Simulation summary

Calculations on the (010) surface of FeB-type HfSi [Pnma] (5.7 Å film) with DFT (PBE) yield a mean distance to the nearest neighbour of 2.542 Å, a distance between the film's outermost nuclei of 4.011 Å and a shortest distance between two atoms of 2.429 Å. Calculations on the (11-20) surface of IrCu [P-6m2] (6.6 Å film) with DFT (PBEsol) yield a mean distance to the nearest neighbour of 2.532 Å, a distance between the film's outermost nuclei of 5.057 Å and a shortest distance between two atoms of 2.521 Å. With DFT (PBE), we obtain for ordered WGe0.5Si1.5(110) [P4mm] (9.2 Å film) a mean distance to the nearest neighbour of 2.535 Å, a distance between the film's outermost nuclei of 7.509 Å and a shortest distance between two atoms of 2.463 Å. Calculations on an isolated sheet of S1 Te1 W1 [C2/m] (1 layer) with PBE+D3(BJ) yield a mean distance to the nearest neighbour of 2.507 Å, a height between the outermost atoms of 3.914 Å, a lattice constant a of 3.328 Å and a lattice constant b of 5.684 Å. With DFT (PBE), we obtain for Ca1 Ge2 Pd2(100) [I4/mmm] (6.5 Å film) a mean distance to the nearest neighbour of 2.606 Å, a distance between the film's outermost nuclei of 4.628 Å and a shortest distance between two atoms of 2.438 Å. Calculations on Pt2Mo-type VNi2(110) (8.1 Å film) with DFT (PBEsol) yield a mean distance to the nearest neighbour of 2.408 Å, a distance between the film's outermost nuclei of 6.087 Å and a shortest distance between two atoms of 2.396 Å. With DFT (PBEsol), we obtain for a (10-10) film of GaP (about 10 Å thick, with As for the outermost P) a mean distance to the nearest neighbour of 2.346 Å, a height between the outermost atoms of 8.517 Å and a distance from a replaced site to the nearest atom of the rest of the film of 2.350 Å. Calculations on scheelite-type LuVO4(001) [I4_1/a] (5.5 Å film) with DFT (PBEsol) yield a mean distance to the nearest neighbour of 1.794 Å, a distance between the film's outermost nuclei of 4.516 Å and a shortest distance between two atoms of 1.691 Å. With DFT (PBEsol), we obtain for a (100) slab of Ga2 Ta3 (about 10 Å thick, with B for the outermost Ga) a mean distance to the nearest neighbour of 2.437 Å, a height between the outermost atoms of 8.774 Å and a distance from a replaced site to the nearest atom of the rest of the film of 2.152 Å. With r2SCAN meta-GGA, we obtain for tetragonal SrC2(110) (11.6 Å film) a mean distance to the nearest neighbour of 1.764 Å, a distance between the film's outermost nuclei of 8.724 Å and a shortest distance between two atoms of 1.255 Å. Calculations on ordered InAs0.6Sb0.4(100) [I-4m2] (8.9 Å film) with r2SCAN meta-GGA yield a mean distance to the nearest neighbour of 2.689 Å, a distance between the film's outermost nuclei of 7.538 Å and a shortest distance between two atoms of 2.611 Å. With DFT (PBE), we obtain for Cd2 Mg1 Se1 Te2(11-20) [P3m1] (4.5 Å film) a mean distance to the nearest neighbour of 2.669 Å, a distance between the film's outermost nuclei of 3.015 Å and a shortest distance between two atoms of 2.516 Å. With DFT (PBEsol), we obtain for Co1 Cu1 Ni1(110) [I4mm] (8.7 Å film) a mean distance to the nearest neighbour of 2.400 Å, a distance between the film's outermost nuclei of 6.993 Å and a shortest distance between two atoms of 2.354 Å. With DFT (PBEsol), we obtain for ordered Ta0.5Nb0.5N(100) [Imm2] (5.9 Å film) a mean distance to the nearest neighbour of 2.100 Å, a distance between the film's outermost nuclei of 4.230 Å and a shortest distance between two atoms of 2.037 Å. Calculations on Mo1 N1 W1(110) [Imma] (4.5 Å film) with DFT (PBE) yield a mean distance to the nearest neighbour of 1.991 Å, a distance between the film's outermost nuclei of 3.262 Å and a shortest distance between two atoms of 1.938 Å. Calculations on B31 MnP(001) (5.8 Å film) with DFT (PBE) yield a mean distance to the nearest neighbour of 2.280 Å, a distance between the film's outermost nuclei of 5.174 Å and a shortest distance between two atoms of 2.249 Å. Calculations on ordered Mg0.6Zn0.4O(100) [C2/m] (17.5 Å film) with DFT (PBE) yield a mean distance to the nearest neighbour of 2.057 Å, a distance between the film's outermost nuclei of 16.34 Å and a shortest distance between two atoms of 1.911 Å. Calculations on Ag1 Cd1(11-20) [P-6m2] (7.5 Å film) with DFT (PBEsol) yield a mean distance to the nearest neighbour of 2.833 Å, a distance between the film's outermost nuclei of 6.099 Å and a shortest distance between two atoms of 2.807 Å. With DFT (PBEsol), we obtain for the (100) surface of NbTi [Cmmm] (4.8 Å film) a mean distance to the nearest neighbour of 2.706 Å, a distance between the film's outermost nuclei of 2.986 Å and a shortest distance between two atoms of 2.692 Å. Calculations on As1 Nb1 Si1(100) [P4/nmm] (8.8 Å film) with DFT (PBE) yield a mean distance to the nearest neighbour of 2.585 Å, a distance between the film's outermost nuclei of 7.008 Å and a shortest distance between two atoms of 2.452 Å. With DFT (PBEsol), we obtain for a (110) slab of Nb1 O1 (about 8 Å thick, with Sb for the outermost Nb) a mean distance to the nearest neighbour of 2.051 Å, a height between the outermost atoms of 6.391 Å and a distance from a replaced site to the nearest atom of the rest of the film of 2.116 Å. Calculations on Hf1 N3 Ti1 V1(010) [Imm2] (4.4 Å film) with DFT (PBE) yield a mean distance to the nearest neighbour of 2.098 Å, a distance between the film's outermost nuclei of 2.562 Å and a shortest distance between two atoms of 2.085 Å. Calculations on rock-salt GdS(110) (9.8 Å film) with DFT (PBEsol) (remark: not the ground state) yield a mean distance to the nearest neighbour of 2.720 Å, a distance between the film's outermost nuclei of 7.897 Å and a shortest distance between two atoms of 2.658 Å. With DFT (PBEsol), we obtain for the (0001) surface of Mn3Sn [P63/mmc] (8.5 Å film) a mean distance to the nearest neighbour of 2.516 Å, a distance between the film's outermost nuclei of 6.923 Å and a shortest distance between two atoms of 2.422 Å.